Formula, Symmetry, System, Functional, Remark, Result, measured
tetragonal Ga₈P₂As₄BiSb, "I4̄2m, no. 121", -, r²SCAN, -, calculated E_g 0.41 eV, -
tetragonal Li₅PSe, "P4/mmm, no. 123", -, r²SCAN, -, electron effective mass 0.47 m₀, -
anti-ThCr2Si2-type Gd₂BiO₂, -, (001)-plane biaxial strain: +1%, GGA-PBEsol, -, atomic volume 20.5 Å³ per atom, -
tetragonal Y₂SiCrO₈, "I4̄, no. 82", -, r²SCAN, -, atomic volume 11.4 Å³ per atom, -
Ac2HfN2S2, I4/mmm, +3% uniaxial strain along [001], MN15-L, doubtful, hole eff. mass (directional harmonic avg.) 0.380 m₀, -
rhombohedral Cd₆HgTe₇, "R3m, no. 160", -, vdW-DF2, doubtful: it includes the strain energy of another functional's geometry, formation energy -0.33 eV per atom, -
tetragonal TiMnCo₆, "P4/mmm, no. 123", -, GGA-PBEsol, -, density of states within about 0.2 eV of the Fermi energy 1.198 states/eV per atom; spin polarisation near the Fermi level 24.76 %; largest atomic spin magnetic moment 1.602 μ_B, -
tetragonal Sr₂IrO₄ (distrontium iridium tetroxide), "P4/mmm, no. 123", -, DFT-LDA, -, largest atomic spin magnetic moment 1.436 μ_B, Sr2IrO4 (I41/acd): ordered moment = 0.3 μB (for Ir)
orthorhombic CFN, "Imm2, no. 44", at a pressure of 1 GPa, HSE06+D3, -, electron effective mass 0.77 m₀, -
orthorhombic HfNb₂P, "Cmcm, no. 63", -, MACE-MPA-0 (machine-learned potential), -, G_Hill 83.78 GPa; E_Hill 218.0 GPa; ν (Hill average) 0.301; polycrystalline P-wave velocity 5.562 km s⁻¹; transverse acoustic velocity v_T in polycrystalline form 2.967 km s⁻¹; Debye temperature (elastic) 382.0 K, -
trigonal Ni₂Ag₂In₅Bi, "P3m1, no. 156", at a pressure of 2 GPa, PET-OMat-S (machine-learned potential), -, atomic volume 21.1 Å³ per atom, -
Au7Cu, I4/mmm, -, BEEF-vdW, doubtful, density of states within about 0.2 eV of the Fermi energy 0.273 states/eV per atom, -